{"compound": "Si dangling bond with three Si back-bonds near the SiO₂/Si₀.₇₅Ge₀.₂₅(001) interface, the Si₀.₇₅Ge₀.₂₅ strained to Si", "system": "0.8 Å into the Si0.75Ge0.25 from interface 2, total charge 0, reaction: Si• + H2 → Si-H + H", "method": "r2SCAN + harmonic transition-state theory", "remark": "one path at one site in one model; the released atom ends up bonded, not free; an end point may not be fully relaxed; the path dips below its end; only H's modes are counted; no tunnelling; the same calculation in HSE06 missed its lab check", "KIE (kH/kD) of the reverse reaction at 125 °C": 2.6, "KIE (kH/kD) of the reverse reaction at 400 °C": 1.8}
{"compound": "an O vacancy near the interface of HfSiO4 on Si(001)", "system": "0.4 Å into the amorphous HfSiO4 from interface 1, the upper (001) face of Si against HfSiO4, total charge +1, reaction: H in the O vacancy → the vacancy + H on a nearby anion", "method": "r2SCAN + harmonic transition-state theory", "remark": "one path at one site in one model; the products have a lower arrangement; only H's modes are counted; no tunnelling; not checked against measurements", "KIE (kH/kD) of the reverse reaction at 125 °C": 3.3, "KIE (kH/kD) of the reverse reaction at 400 °C": 2.1}